Simulation summary

Sc2BiSe [R3m] | r2SCAN | ΔH_f: -1.3 eV per atom
Fe₂Pt₂Cu₃Ni₃ [Pm] | rMS-RPBEl | calculated energy band gap: 0.0 eV
ordered Sn₀.₁₈₇₅Ge₀.₄₃₇₅Si₀.₃₇₅ [Cm], neutral antisite Si on the Ge sublattice (Si_Ge) (site 1 of 7), 48-atom cell, μ_i = μ_i(pure element) | GAM (remark: doubtful: it includes the strain energy of another functional's geometry) | E_form: 0.0 eV
hafnium pentatelluride [Cm], freestanding sheet, 1 layer thick | HSE06+D3 | mean nearest-neighbour (NN) spacing: 2.885 angstrom | thickness between the outermost atoms: 4.011 angstrom | lattice constant a: 3.945 angstrom | unit cell dimension b: 14.02 angstrom
Li₂SrGeS₄ [I4̄2m], (100) surface, slab thickness = 9.8 Å | PBEsol | mean nearest-neighbour (NN) spacing: 2.359 angstrom | extent of the slab's atomic coordinates along the surface normal: 9.312 angstrom | closest atom–atom distance: 2.191 angstrom
WTi₂O₆, thin film exposing the (101̄0) face, roughly 13 angstroms thick, using the ordered phase's crystallographic axes, outermost titanium atoms replaced by vanadium | r2SCAN | WF: 3.2 eV
CdZn4O5 [I-4], (100) surface, 3.7 Å film | HSE03 | E_vac − E_CBM: 4.5 eV
Ba₃Mn₂CoO₉ [R3m], neutral O vacancy (V_O) (site 2 of 3), 30-atom supercell | HSE06 | cell spin magnetic moment: 2 Bohr magnetons | largest local magnetic moment (spin contribution): 2.737 Bohr magnetons